First-principles data

Task: estimate the r2SCAN+rVV10 result for K-terminated KMgF3 (001) covered by In (101) (remark: this method failed a lab check: a work of adhesion's change between two substrates).
Answer: ideal work of separation 0.26 J m-2 and effective work of adhesion min(W_sep, 2γ_metal) 0.26 J m-2